r2SCAN with HSE06 band edges predicts that Sm on Ca's site in Ba2CaPd3O6 in Fmmm (in the growth that favours it most) (remark: further charges may be stable) has a formation energy with Fermi level at valence band top (charge +1) of -0.67 eV and a formation energy with Fermi level at valence band top (charge 0) of 1.29 eV.

r2SCAN with HSE06 band edges predicts that phosphorus replacing silicon in feldspar-type SrGa$_2$Si$_2$O$_8$ (8f position, fractional coordinates 0.08, 0.14, 0.51, synthesis conditions most favouring the defect) has a formation energy with Fermi level at valence band top (charge +1) of -3.19 eV.